{"formula": "zinc-blende SiGe", "sg": "F-43m", "case": "Sb on Si's site next to interstitial F, an ordered alloy, in its lowest form at each charge", "xc": "HSE06", "remark": "not checked against measurements", "ΔEf (q = 0) at a hydrostatic volume change ΔV/V0 = -1.5% [meV]": 149, "ΔEf (q = 0) at a hydrostatic volume change ΔV/V0 = +1.5% [meV]": -144, "formation energy relative to the unstrained crystal at -2% biaxial strain in the (001) plane, most stable orientation, defect charge 0 [meV]": 256, "formation energy relative to the unstrained crystal at +2% biaxial strain in the (001) plane, most stable orientation, defect charge 0 [meV]": -250, "strain-induced shift in formation energy for the lowest-energy defect orientation, uniaxial stress along [110], -1% strain, q = 0 [meV]": 47, "strain-induced shift in formation energy for the lowest-energy defect orientation, uniaxial stress along [110], +1% strain, q = 0 [meV]": -74}
{"formula": "FeCl₂ (101̄4) surface", "case": "reaction Fe* + CO(g) → Fe(CO)* at a top Fe atom (originally bonded to 5 Cl), simulation cell with a 1.50 nm² cross-section parallel to the surface", "xc": "HSE06-D3(BJ)//r2SCAN+rVV10", "remark": "not checked against measurements; another spin state is close in energy", "reaction energy of the ligand uptake step [eV]": -0.42}
{"formula": "SbI₂⁺ + I + 2e⁻ channel in electron ionization of gaseous SbI₃", "xc": "ωB97M-V//ωB97X-D3(BJ)", "remark": "not checked against measurements", "0 K thermochemical limit for the reaction [eV]": 9.82}
{"formula": "gaseous SnH2(NH2)", "case": "name: amidodihydridotin", "xc": "ωB97M-V//ωB97X-D3(BJ)", "remark": "not checked against measurements", "VIE [eV]": 7.79, "adiabatic ionization energy [eV]": 6.91, "EA_v [eV]": 1.09, "adiabatic electron affinity EA_ad [eV]": 1.77, "vertical detachment energy of the anion [eV]": 2.41}
{"formula": "N vacancy with added F near the Si₃N₄/Si(001) interface", "case": "at a depth of 0.1 Å in the Si from interface 1", "xc": "HISS", "remark": "one site in one model; not checked against measurements", "binding energy of F relative to a free F atom (positive if bound), charge state +1 before and after binding [eV]": 5.67, "binding energy of F relative to a free F atom (positive if bound), charge state 0 before and after binding [eV]": 5.84, "fluorine binding energy referenced to the free atom for a Fermi level at the silicon valence band edge (positive when bound) [eV]": 5.88, "binding energy relative to an isolated F atom with the Fermi level at Si midgap (positive = bound) [eV]": 5.84, "F detachment energy to a free atom (electron chemical potential at the Si conduction band bottom, positive if bound) [eV]": 5.60}
{"formula": "sinoite (Si₂ON₂)", "case": "Nb atom occupying a Si lattice site (Nb_{Si}), using elemental reference phases for the atomic chemical potentials", "xc": "rev-vdW-DF2 with HSE06 band edges", "remark": "not checked against measurements", "formation energy with the Fermi level at midgap [eV]": 2.96, "equilibrium charge state for a mid-gap Fermi level [e]": 1}
{"formula": "gaseous GaMe(SiMe3)", "case": "name: methyl(trimethylsilyl)gallium", "xc": "PBE0-D3(BJ)//ωB97X-D3(BJ)", "remark": "not checked against measurements", "VIE [eV]": 6.38, "adiabatic ionization energy [eV]": 5.45, "EA_v [eV]": 0.45, "adiabatic electron affinity EA_ad [eV]": 0.99, "vertical detachment energy of the anion [eV]": 1.40}
{"formula": "Fe", "sg": "Im-3m", "case": "C trapped at a vacancy, ferromagnetic, C next to 5 Fe, including the vacancy's formation, C taken from CH4 with release of H2", "xc": "RPBE", "remark": "not checked against measurements", "solution energy without ZPE correction [eV]": 3.50, "ZPE-corrected solution energy [eV]": 2.94}
{"formula": "the gas-phase dissociation AsHCl2 → AsCl2 + H", "xc": "ωB97M-V//ωB97X-D3(BJ)", "remark": "not checked against measurements", "bond cleavage energy at 0 K [eV]": 2.73}
{"formula": "reduction half-reaction [Ce(OH)₃(H₂O)₄]⁺ + H⁺ + e⁻ ⇌ [Ce(OH)₂(H₂O)₅]⁺ in aqueous solution", "xc": "ωB97M-V/SMD//B3LYP-D4 with no outer waters", "remark": "this method missed its lab check; the method's mean absolute error on like measurements is 0.49 V", "E° vs SHE [V]": 1.26}
{"formula": "cubic BN", "case": "As interstitial (Asᵢ), q = -1", "xc": "PBEsol", "remark": "from a small supercell, whose images affect the defect strongly", "on-site IFC of As (softest axis) [eV/Å²]": 36.9, "on-site force constant of As along the intermediate principal axis [eV/Å²]": 47.6, "maximum principal value of the onsite force-constant tensor Φii of the arsenic atom [eV/Å²]": 50.4}
{"formula": "diffusion of the W self-interstitial along the (112)[1-10] symmetric tilt grain boundary in C11b WSi2", "xc": "RPBE", "remark": "not checked against measurements; a path might leave an antisite behind", "[11̄0] migration barrier [eV]": 2.06}